Computed values

A barium atom occupying an indium lattice site in cubic indium oxide (indium site of S$_{6}$ point symmetry, charge q = -1, scattering from mobile carriers omitted, [defect] = 1 × 10²⁶ m⁻³, temperature 300 K, relaxation-time approx.) was studied in PBEsol (partly with r2SCAN force constants) + T-matrix and Boltzmann transport (remark: the same calculation in r2SCAN missed its lab check on dopants that give free carriers; the defect's scattering is probably a little low; rough, as an atom is too loosely held to be harmonic), where its phonon frequency at 50% cumulative lattice thermal conductivity equals 1.5 THz and its phonon mean free path Λ corresponding to a normalized cumulative thermal conductivity of 50% equals 70 nm.

Ba on Zn's site in wurtzite ZnO [P63mc] (neutral, 1e20 defects/cm³, 300 K, relaxation-time approximation) was studied in PBEsol (partly with r2SCAN force constants) + T-matrix and Boltzmann transport (remark: the same calculation in r2SCAN missed its lab check; may not be converged in the phonon mesh), where its phonon frequency at 50% cumulative lattice thermal conductivity equals 2.6 THz and its phonon mean free path Λ corresponding to a normalized cumulative thermal conductivity of 50% equals 40 nm.

Within HSE06 (partly with r2SCAN force constants) + T-matrix and Boltzmann transport, an interstitial cobalt atom in 3C-silicon carbide (defects of charge -1 at 1×10²⁰ cm⁻³, 300 K, single-mode relaxation time approximation, no scattering by free electrons or holes) (remark: the same calculation in r2SCAN missed its lab check on dopants that give free carriers; the defect's scattering is probably a little low; may not be converged in the phonon mesh) is found to have a phonon frequency at 50% cumulative lattice thermal conductivity of 2.7 THz and a phonon mean free path Λ corresponding to a normalized cumulative thermal conductivity of 50% of 1100 nm.

Ir on Ge's site in zinc-blende GeSi [F-43m] (ordered model, neutral, 1 unpaired electron, 1e20 defects/cm³, 300 K, relaxation-time approximation) was studied in PBEsol (partly with r2SCAN force constants) + T-matrix and Boltzmann transport (remark: the same calculation in r2SCAN missed its lab check; leaves out scattering by the defect's spin or reorientation; from a small supercell, whose images affect the defect strongly; the real, disordered material conducts heat much less well), where its phonon frequency at 50% cumulative lattice thermal conductivity equals 1.3 THz and its phonon mean free path Λ corresponding to a normalized cumulative thermal conductivity of 50% equals 230 nm.

A platinum atom occupying an aluminum lattice site in wurtzite aluminum nitride (within the relaxation time approximation at 300 K, 1 × 10^20 defects per cm^3, each with charge +1 and 2 unpaired electrons, no scattering by free carriers) was studied in HSE06 (partly with r2SCAN force constants) + T-matrix and Boltzmann transport (remark: the same calculation in r2SCAN missed its lab check on dopants that give free carriers; the defect's scattering is probably a little low; leaves out scattering by the defect's spin or reorientation), where its phonon frequency at 50% cumulative lattice thermal conductivity equals 6.7 THz and its phonon mean free path Λ corresponding to a normalized cumulative thermal conductivity of 50% equals 56 nm.

Within r2SCAN + T-matrix and Boltzmann transport, a vacancy on O's site in monoclinic zirconia [P2$_{1}$/c] (threefold O site, neutral, 1×10²⁰ cm⁻³, 300 K, relaxation-time approximation) (remark: this method missed its lab check; the change in the bonds probably reaches beyond the atoms calculated; the host's anharmonic force constants fit less well than usual; a lower structure may have been missed; this charge state may not be the stable one) is found to have a phonon frequency at 50% cumulative lattice thermal conductivity of 2.8 THz and a phonon mean free path Λ corresponding to a normalized cumulative thermal conductivity of 50% of 23 nm.

Within PBEsol (partly with r2SCAN force constants) + T-matrix and Boltzmann transport, an interstitial sodium atom in β-silicon nitride [P6$_{3}$/m] (defects of charge +1 at 1×10²⁰ cm⁻³, 300 K, single-mode relaxation time approximation, no scattering by free electrons or holes) (remark: the same calculation in r2SCAN missed its lab check on dopants that give free carriers; the defect's scattering is probably a little low; this method makes the pure crystal's conductivity far too high; rough, as an atom is too loosely held to be harmonic) is found to have a phonon frequency at 50% cumulative lattice thermal conductivity of 4.5 THz and a phonon mean free path Λ corresponding to a normalized cumulative thermal conductivity of 50% of 190 nm.

A carbon atom occupying an oxygen lattice site in α-alumina (neutral charge state, spin moment 2 μ$_{B}$, defect density 1×10²⁰ cm⁻³, within the RTA at 300 K) was studied in PBEsol (partly with r2SCAN force constants) + T-matrix and Boltzmann transport (remark: the same calculation in r2SCAN missed its lab check; leaves out scattering by the defect's spin or reorientation), where its phonon frequency at 50% cumulative lattice thermal conductivity equals 4.6 THz and its phonon mean free path Λ corresponding to a normalized cumulative thermal conductivity of 50% equals 50 nm.

Within r2SCAN + T-matrix and Boltzmann transport, interstitial As in monoclinic HfO2 [P21/c] (charge +3, no free-carrier scattering, 1e20 defects/cm³, 300 K, relaxation-time approximation) (remark: this method missed its lab check on dopants that give free carriers; the defect's scattering is probably a little low; the host's anharmonic force constants fit less well than usual) is found to have a phonon frequency at 50% cumulative lattice thermal conductivity of 2.0 THz and a phonon mean free path Λ corresponding to a normalized cumulative thermal conductivity of 50% of 42 nm.

Within r2SCAN + T-matrix and Boltzmann transport, a tungsten atom occupying a gallium lattice site in cubic gallium arsenide (neutral charge state, 1 unpaired electron, defect concentration 1 × 10²⁰ cm⁻³, T = 300 K, RTA) (remark: this method missed its lab check; leaves out scattering by the defect's spin or reorientation; rough, as the forces aren't linear in the displacement; the force constants are rough; sensitive to a small gap between the defect's levels) is found to have a phonon frequency at 50% cumulative lattice thermal conductivity of 1.5 THz and a phonon mean free path Λ corresponding to a normalized cumulative thermal conductivity of 50% of 140 nm.

Within PBEsol (partly with r2SCAN force constants) + T-matrix and Boltzmann transport, a niobium atom occupying a gallium lattice site in beta-gallium oxide (octahedral Ga site, charge state +1, 1 unpaired electron, no phonon–free-carrier scattering, 1×10²⁰ cm⁻³, 300 K, RTA) (remark: the same calculation in r2SCAN missed its lab check on dopants that give free carriers; the defect's scattering is probably a little low; leaves out scattering by the defect's spin or reorientation) is found to have a phonon frequency at 50% cumulative lattice thermal conductivity of 2.1 THz and a phonon mean free path Λ corresponding to a normalized cumulative thermal conductivity of 50% of 78 nm.